formula	symmetry	functional	result
YPdGe	Imm2, No. 44	DFT-r2SCAN	plasma frequency 3.05 eV; RMS Fermi velocity 4.34 ×10⁵ m/s; ρ·λ 26.3 ×10⁻¹⁶ Ω m²; ωp,min 2.10 eV; largest principal plasma frequency 4.00 eV; resistivity × MFP along the best axis 14.2 ×10⁻¹⁶ Ω m²
BaRh4Bi12	Im-3, No. 204	r2SCAN+rVV10	plasma frequency 2.17 eV; RMS Fermi velocity 2.92 ×10⁵ m/s; ρ·λ 34.3 ×10⁻¹⁶ Ω m²
Hf2PdCu3Al2	P3m1	DFT-r2SCAN	plasma frequency 3.33 eV; RMS Fermi velocity 4.68 ×10⁵ m/s; ρ·λ 22.0 ×10⁻¹⁶ Ω m²; ωp,min 2.11 eV; largest principal plasma frequency 3.80 eV; resistivity × MFP along the best axis 17.7 ×10⁻¹⁶ Ω m²
Sc3CoCu	Fmmm	DFT-r2SCAN	plasma frequency 2.50 eV; RMS Fermi velocity 2.65 ×10⁵ m/s; ρ·λ 22.3 ×10⁻¹⁶ Ω m²; ωp,min 2.15 eV; largest principal plasma frequency 2.74 eV; resistivity × MFP along the best axis 19.1 ×10⁻¹⁶ Ω m²
BaNiPuSe3	Cmcm, No. 63	r2SCAN+rVV10	plasma frequency 0.90 eV; RMS Fermi velocity 1.16 ×10⁵ m/s; ρ·λ 83.4 ×10⁻¹⁶ Ω m²; ωp,min 0.34 eV; largest principal plasma frequency 1.28 eV; resistivity × MFP along the best axis 42.4 ×10⁻¹⁶ Ω m²
Sc6WSb2	P-62m, No. 189	DFT-r2SCAN	plasma frequency 1.06 eV; RMS Fermi velocity 1.71 ×10⁵ m/s; ρ·λ 80.7 ×10⁻¹⁶ Ω m²; ωp,min 0.83 eV; largest principal plasma frequency 1.16 eV; resistivity × MFP along the best axis 67.5 ×10⁻¹⁶ Ω m²
TiNiAg	I4mm, No. 107	DFT-r2SCAN	plasma frequency 3.71 eV; RMS Fermi velocity 4.44 ×10⁵ m/s; ρ·λ 16.7 ×10⁻¹⁶ Ω m²; ωp,min 2.50 eV; largest principal plasma frequency 4.18 eV; resistivity × MFP along the best axis 13.7 ×10⁻¹⁶ Ω m²
PtTi3Se6	R-3, No. 148	DFT-r2SCAN	plasma frequency 2.07 eV; RMS Fermi velocity 3.16 ×10⁵ m/s; ρ·λ 38.6 ×10⁻¹⁶ Ω m²; ωp,min 1.95 eV; largest principal plasma frequency 2.12 eV; resistivity × MFP along the best axis 37.8 ×10⁻¹⁶ Ω m²